compound & space group & system & method & remark & result \\
\hline
(40-45) symmetric tilt boundary about the [1-210] axis in hexagonal close-packed Ru & - & - & RPBE & the same calculation in r2SCAN missed its lab check & excess energy of the grain boundary per unit area 1.615 J m-2 \\
single gas-phase pair of neutral Y and Ag atoms & - & lowest electronic state found, the interaction energy over the bare nuclei's repulsion & scalar-relativistic r²SCAN & not checked against measurements & interatomic screening function at 2.2 Å separation -2.99e-05; interatomic screening function at 2.4 Å separation -0.000119 \\
interstitial H in amorphous Ga-Zn oxide (Ga:Zn = 5:1) & - & 174-atom sample no. 4 & HSE06 + transition-state theory with r²SCAN prefactors & a learned potential made the glass; the activation energy is too high, to judge by measurements & log10 of the defect diffusivity in cm²/s, charge +1, 100 °C -22.3; log10 of the defect diffusivity in cm²/s, charge +1, 200 °C -17.7; log10 of the defect diffusivity in cm²/s, charge +1, 300 °C -14.8; log10 of the defect diffusivity in cm²/s, charge +1, 400 °C -12.7 \\
cobalt disilicide & Fm-3m & Mg diffusing interstitially & r2SCAN & not checked against measurements & activation energy for migration in three dimensions 2.60 eV; dissolution energy of Mg at the rate-limiting saddle point (reference: bulk magnesium) 4.00 eV \\
individual Cu adatom on Rh(111) in the presence of 0.25 ML of coadsorbed Cl & - & - & PBEsol & the adatom is metastable, as it's lower once it enters or rearranges the surface; the added element's arrangement is assumed & closest Cl separation at the energetically most favourable adsorption site 2.13 Å; adatom height at the lowest-energy site, relative to the outermost atom of the clean surface 0.36 Å; Bader charge in the most favourable adsorption site 0.53 e; adatom local spin magnetic moment, magnitude, by Hirshfeld analysis at the energetically most favorable site 0.00 Bohr magnetons \\
amorphous TiO₂ with 4.1 OH/nm² & - & reaction O-H* + Ru(PhEt)(Et-chd) → O-Ru(PhEt)(Et-chd·H)* (Ru(PhEt)(Et-chd) = (1-ethyl-1,4-cyclohexadiene)(ethylbenzene)ruthenium), 1.46 nm² cell, gas at 10 Pa & transition-state theory on HSE06-D3(BJ)//r²SCAN+rVV10 & r2SCAN+rVV10 missed its lab check on sticking probabilities; a higher saddle may lie on the way; a lower path may exist; crowded by its periodic images; one patch of a glass that a learned potential made; the product can fall back, so it assumes a further step that takes 1 s; the saddle covers only part of the step & log₁₀ of the net reaction rate per surface site (s⁻¹) at 150 °C, side reactions ignored -2.6; log₁₀ of the net reaction rate per surface site (s⁻¹) at 250 °C, side reactions ignored -2.5; log₁₀ of the net reaction rate per surface site (s⁻¹) at 350 °C, side reactions ignored -4.2; log₁₀ of the net reaction rate per surface site (s⁻¹) at 450 °C, side reactions ignored -5.9 \\
gas-phase reaction GeH3(NHMe) → GeH4 + HN=CH2 & - & - & r²SCAN-D4//PBE0-D3(BJ) & not checked against measurements & 298 K reaction enthalpy 103.8 kJ/mol \\
Cu(111) (clean surface) & - & reaction Hf(NMe2)4 → C8H23HfN4* + H* (by C-H scission; Hf(NMe2)4 = tetrakis(dimethylamido)hafnium) at a full inhibitor layer of (dimethylamino)dimethyl(octyl)silane (bound by SiMe2(nOct)(NMe2) → SiC12H28N* + ½ H2; 1.3 per nm²), less one molecule per cell,, 1.48 nm² cell, gas at 10 Pa & transition-state theory on optB88-vdW//r²SCAN+rVV10 & not checked against measurements; with estimated vibrations & Arrhenius activation energy of the surface reaction starting from the adsorbed state at 250 °C 0.82 eV; log10 of the forward rate constant from the adsorbed state (s⁻¹) at 250 °C 5.2; log10(k_−1/s⁻¹) for the reverse step at 250 °C 12.2; log10 of the reactive sticking coefficient at 250 °C -2.6 \\
a-Si₃N₄ surface bearing 4.3 NH₂ groups and 4.3 NH groups per nm² & - & 3-hexyne adsorbed, 1.16 nm² cell & HSE06-D3(BJ)//r²SCAN+rVV10 & not checked against measurements; one patch of a glass that a learned potential made; the slab has a lower form & adsorption energy for molecular (undissociated) adsorption, negative if favorable -0.83 eV \\
clean (110) surface of Mo & - & reaction WF5* → WF4* + F* (further dissociation; following WF6 → WF5* + F*; the grafted W is bonded to four Mo of the surface), 1.12 nm² cell & r²SCAN+rVV10 & - & E_ZPE(TS) − E_ZPE(initial state) 0.00 eV; ZPE contribution to the reaction energy ΔE -0.02 eV \\
benzotriazole adsorbed on amorphous HfO2 with 6.7 OH per nm² & - & coverage 0.84 per nm², intact & r²SCAN+rVV10 & not checked against measurements; one small patch, and a learned potential made the glass & ΔE_ads (negative means binding) -1.59 eV \\
a-In–Ga–Zn–O with cation ratio In:Ga:Zn = 1:2:1 & - & O atom (neighbours Zn at 2.05 Å (which has 4 O), Zn at 2.07 Å (4 O), In at 2.15 Å (4 O), In at 2.17 Å (5 O); 2.92 Å from the defect) at an O vacancy (charge +1; the missing O was bonded to 3 In and 1 Ga; nearest metals In at 2.4 Å, In at 2.4 Å, In at 2.6 Å, Ga at 2.9 Å and Zn at 3.1 Å) & HSE06 on r²SCAN geometries & a learned potential made the glass; it may ionize in a larger cell; this form is never the stable one in HSE06 & local s spin magnetization inside the PAW sphere 0.012 electrons; p-orbital spin population in the atom's PAW sphere 0.071 electrons \\